Computed values

Formula	System	Theory	Remark	log10 of the surface reaction rate constant relative to the adsorbed state, k in s⁻¹, T = 400 °C
amorphous SiO2 with 4.1 OH per nm²	reaction [C2H5O]* + MoO2Cl2 → Cl* + [C2H5O]MoO2Cl at a full inhibitor layer of ethanol (bound by EtOH + OH* → C2H5O* + H2O; 3.4 per nm²), less one molecule per cell,, 1.45 nm² cell, gas at 10 Pa	transition-state theory on HSE06-D3(BJ)//r2SCAN+rVV10	not checked against measurements; one patch of a glass that a learned potential made; the slab has a lower form; with estimated vibrations	3.0